DFT results

B3LYP-D4/C-PCM with 12 explicit outer waters predicts that the [Ge(C2O4)2(H2O)2] species in an aqueous medium (octahedral, singlet, ligand bound by 4 carboxyl O; ligand, in any protonation state: oxalate) has a mean bond length from Ge to the ligand's carboxyl O of 1.908 Å, a mean bond length from Ge to water of 1.891 Å, a number of hydrogen bonds donated to the outer waters of 4 and a number of hydrogen bonds accepted from the outer waters of 5.
rev-vdW-DF2 with spin-orbit coupling gives a 180°-twisted ZrSe2 bilayer with AbC AcB stacking (sites lettered from the bottom, anions in capitals, doped by two symmetric gates, carriers at 300 K, atoms held fixed, steps are vacuum above minus below, each extrapolated to the plane midway between the outermost atoms) (remark: the same calculation in r2SCAN+rVV10 missed its lab check) an electrostatic potential step with 3×10¹³ electrons per cm² of 25.2 mV.
optB88-vdW//rev-vdW-DF2 gives the dissociation of adsorbed CH3CH2C(O)CHCCHCHCH into adsorbed CH3CHC(O)CHCCHCHCH and H on Ru(0001) (remark: the same calculation in rev-vdW-DF2 missed its lab check) an activation barrier from the adsorbed reactant of 0.27 eV.
r²SCAN predicts that a C–S defect pair (CO–SO) in m-hafnium dioxide (charge +1, at a 3-fold site of O, C1 symmetry, local vibrational mode: the only one, shared by the defect's C and S) (remark: its lab check passed, but had no case like this; may lie within the host's longitudinal optical band) has a harmonic wavenumber of 848 cm-1 and a harmonic wavenumber (³⁴S in place of ³²S at the defect's S) of 844 cm-1.
r²SCAN predicts that the Σ21 (541)[-111] symmetric tilt grain boundary in CsCl-type NiAl (remark: not checked against measurements) has a grain boundary energy of 1.245 J/m² and an excess volume per area of 0.21 Å.
rev-vdW-DF2 predicts that CH3 adsorbed on the Ir(111) surface (remark: this method missed its lab check) has an adsorption energy (negative if bound) of -2.22 eV and a formation energy (against CH4(g) and H2(g)) of 0.24 eV.
r2SCAN+rVV10 predicts that a gain peak (mostly the antisymmetric C-H stretch of CH3 bonded to Si) in the infrared difference spectrum (after less before, reacting groups only, field normal to the surface, 20 cm-1 line width) of the step SiH3CH3(g) → SiH2CH3* + H* (at the two atoms of one dimer (bare Si and bare Si)) on clean Si(001)-2×1 (2.4 nm² cell) (remark: the product may have lower forms) has a harmonic wavenumber of 3103 cm-1.
r²SCAN gives an O atom (bonded to 2 In, 1 Ga and 1 Zn; 2.78 Å from the defect) at an O vacancy (charge +2; the missing O was bonded to 2 In and 2 Zn; nearest metals Zn at 2.3 Å, Zn at 3.1 Å, In at 3.1 Å and In at 3.2 Å) in low-density a-InGaZnO4 (ρ = 5.24 g/cm³) (remark: such values missed their lab check; a learned potential made the glass) a quadrupole coupling C_Q of ¹⁷O of 1.62 MHz and a field-gradient asymmetry η of 0.48.
ωB97M-V//r2SCAN+rVV10 predicts that the reaction O-H* + HfCp2Cl2 → O-Hf(C5H5)Cl2* + CpH (HfCp2Cl2 = dichlorobis(cyclopentadienyl)hafnium) on methyl-terminated amorphous SiO2 with residual OH (2.8 Si-CH3 and 1.4 OH per nm²), a model of SiOCH (1.45 nm² cell) (remark: r2SCAN+rVV10 missed its lab check on barriers; a lower path may exist; one patch of a glass that a learned potential made; the slab may have a lower form) has an activation barrier (from the adsorbed state) of 1.39 eV and a transition-state energy (relative to the separated reactants) of 0.42 eV.
ωB97M-V//ωB97X-D3(BJ) gives gaseous SiH2F(NsBu2) (name: (di-sec-butylamino)fluorosilane) (remark: not checked against measurements) a vertical ionization energy of 8.47 eV and an adiabatic ionization energy of 7.98 eV.
RPBE//rev-vdW-DF2 predicts that AlH(CH3)(ads) → AlH(ads) + CH3(ads) on mixed-terminated (Al/Sc) Al3Sc(111) (remark: this method puts whole depositions too far uphill) has a reaction energy (each species adsorbed separately) of 0.64 eV.
rev-vdW-DF2 predicts that Rh_Ti in TiSi2(111) (C54 phase, Si-terminated, site depth 1.8 Å) (axes a < b < c) (remark: the clean surface is partly reconstructed) has a height of Rh above the clean surface's top atoms of -2.17 Å, a displacement of Rh from the lattice site of 0.41 Å, a distance from Rh to the nearest Si of 2.42 Å, a Bader charge of Rh of -0.85 e and a largest displacement of a host atom of 0.28 Å.
harmonic transition-state theory on optB88-vdW//rev-vdW-DF2 predicts that the reaction cyclo[CCHCHCHCH]* → cyclo[CCCHCHCH]* + H* on Rh(211) (remark: the same calculation in rev-vdW-DF2 missed its lab check on barriers) has a log10 of the forward rate constant in s⁻¹ (200 °C) of 4.8, a log10 of the forward rate constant in s⁻¹ (300 °C) of 6.2, a log10 of the forward rate constant in s⁻¹ (400 °C) of 7.3 and a log10 of the backward rate constant in s⁻¹ (300 °C, per site at unit coverages) of 7.6.
r²SCAN predicts that an In atom (bonded to 5 O; 3.57 Å from the defect) at interstitial H (charge -1; as H on metal; nearest metals Ga at 1.5 Å, Ga at 2.3 Å, Zn at 2.5 Å, Zn at 3.0 Å and Ga at 3.1 Å) in a-InGaZnO (In:Ga:Zn = 1:1:4) (remark: such values missed their lab check, which had only other elements; a learned potential made the glass; usually not the lowest form at this charge) has a quadrupole coupling C_Q of ¹¹⁵In of -227 MHz and a field-gradient asymmetry η of 0.80.
transition-state theory on r2SCAN+rVV10 predicts that the reaction Si-H + NH3 → Si-NH2 + H2 of one molecule with one Si-H bond in amorphous SiCN:H dielectric whose H atomic fraction is 21% (represented by Si46N32C26H28) (at one 1.48 Å bond picked as typical, with the attacked Si bonded to 1 H, 1 N and 2 C, and the leaving H to 1 Si) (remark: not checked against measurements; the glass is a bond-switching model; this glass's gap and easiest reactions may be those of defects; no tunnelling or back reaction) has a log10 of the rate constant in s⁻¹ (once the molecule is beside the bond, 400 °C) of -4.9, a log10 of the rate per bond in s⁻¹ (in equilibrium with the gas at 1 bar, 400 °C) of -8.9, a log10 of the rate constant in s⁻¹ (once the molecule is beside the bond, 900 °C) of 2.1 and a log10 of the rate per bond in s⁻¹ (in equilibrium with the gas at 1 bar, 900 °C) of -2.7.
r2SCAN+rVV10 gives pseudomorphic Nb on Rh(110) a biaxial misfit strain (positive if stretched) (against fcc (110) at the same volume per atom) of -8.7 %.
RPBE gives boron occupying interstitial sites at the (110) twin boundary of MnP-structured NiSi (1.47 solute atoms per nm²) (remark: not checked against measurements) a segregation energy from the same sort of site in bulk NiSi (negative if bound) (most stable site) of -0.51 eV.
r²SCAN gives defect complex of Al_In and H near the interface of amorphous HfO2 on amorphous In3GaZn2O8 (6.9 Å into the amorphous In3GaZn2O8 from interface 1) (remark: one site in one model; shallow levels aren't counted) a stable charge across the gap of amorphous In3GaZn2O8 of 1 e.
r²SCAN gives an In atom (bonded to 5 O; 2.87 Å from the defect) at an O vacancy holding one H (charge +1; as H on metal; the missing O was bonded to 2 In and 2 Zn; nearest metals Zn at 1.8 Å, In at 2.1 Å, In at 2.5 Å, Zn at 2.6 Å and In at 3.1 Å) in a-InGaZnO (In:Ga:Zn = 3:1:2) (remark: not checked against measurements; a learned potential made the glass; without the cell's charged background, about 0.2 eV higher per unit of positive charge; with the core hole its sign may differ) an initial-state In 1s binding-energy shift (relative to its element's mean in the defect-free film) of 0.23 eV and an initial-state In 1s binding-energy shift (relative to the same atom without the defect) of -0.02 eV.
r2SCAN+rVV10 predicts that ZrO2:Er (Pca2₁, 6.25% cation-site substitution, 1.56% of O sites vacant for charge balance) (stress-free, one quasi-random Zr30Er2O63 cell, single domain, axis 1 the long one and 3 along the polarization as counted from fluorite) has a clamped-ion piezoelectric constant e33 of 0.61 C/m², an internal-strain part of the piezoelectric constant e33 of -2.11 C/m² and a clamped-ion elastic constant C33 of 417 GPa.
ωB97M-V//ωB97X-D3(BJ) predicts that the gas-phase dissociation AlMe(NMe2)2⁻ → AlMe(NMe2) + NMe2⁻ (remark: not checked against measurements; the ion is at best metastable) has a dissociation energy at 0 K of 3.19 eV.
r2SCAN+rVV10 gives the etch step CF4(g) → CF3 (on 1 O and 1 Sr) + F (on 4 Sr and 1 Ti) (CF4 breaking its C-F bond) on bare tetragonal SrTiO3(001), SrO-ended (1.21 nm² cell) a F-C distance at the transition state (a bond that the reaction breaks) of 1.43 Å and a lower bound on the transition state's imaginary frequency of 378 cm-1.
binary-encounter-Bethe (BEB) theory on Hartree-Fock orbitals with an ωB97M-V threshold predicts that gaseous AlCl2(NH2) (name: amidodichloroaluminium) (remark: not checked against measurements) has a total electron-impact ionization cross section at 12 eV of 0.160 Å², a total electron-impact ionization cross section at 15 eV of 1.27 Å², a total electron-impact ionization cross section at 20 eV of 3.98 Å², a total electron-impact ionization cross section at 30 eV of 7.61 Å², a total electron-impact ionization cross section at 50 eV of 10.5 Å² and a total electron-impact ionization cross section at 70 eV of 11.1 Å².
r2SCAN ΔSCF predicts that C on Ge's site next to Sb on Ge's site in diamond-cubic Ge (Fd-3m) (at the measured lattice, charge +1, atom: C with 3 Ge at 2.10 Å and 1 Sb at 2.27 Å, part of the defect) (remark: such values missed their lab check; one k-point can split like atoms by about 0.3 eV) has a core-level C 1s binding-energy shift (relative to C on Ge's site at charge 0) of 0.35 eV, an initial-state part of the C 1s shift (relative to C on Ge's site at charge 0) of 0.40 eV and a final-state (screening) part of the C 1s shift (relative to C on Ge's site at charge 0) of -0.05 eV.